Computed values

Calculations on orthorhombic W₃MoSe₈ [Pmm2] (+3% biaxial strain in the (010) plane) with rev-vdW-DF2 yield a distance from Se to its farthest first-shell neighbor of 2.569 Å and a strain along the (010) plane normal of -1.337 %.

Calculations on monoclinic Ge₂Sb₂Se₂Te₃ [Cm] (-1.5% biaxial strain in the (100) plane) with DFT (PBEsol) yield a distance from Se to its farthest first-shell neighbor of 3.178 Å and a strain along the (100) plane normal of 0.454 %.